Simulation summary

According to DFT-LDA, CMoNTi [Cm] (-3.6% (001) biaxial strain) has a volume of 9.9 Å³/atom.
At the DFT (PBEsol) level, BiNa₆O₈Sb [P2] (-1.5% (100) biaxial strain) shows a lattice constant a of 5.596 Å, a lattice constant b of 6.557 Å, a lattice constant c of 5.751 Å, a density of 4.975 g/cm³, a mean distance to the nearest neighbour of 2.134 Å and a shortest distance from O to its first shell of neighbours of 1.959 Å.
At the PBE+D3(BJ) level, GaSbSe₂Te [Cm] (ε_biax = -1.5% in the (100) plane, all other strains zero) shows a mean distance to the nearest neighbour of 2.731 Å, a shortest distance from Se to its first shell of neighbours of 2.572 Å and a longest distance from Se to its first shell of neighbours of 2.913 Å.
According to PET-OMAD-S (machine-learned potential), AlCu [P4/mmm] (-2% (110) biaxial strain) (remark: doubtful: it relaxed to a cell whose proportions differ from the given one's by over 8%) has a lowest optical phonon at the zone centre (negative if imaginary) of 223.0 cm⁻¹.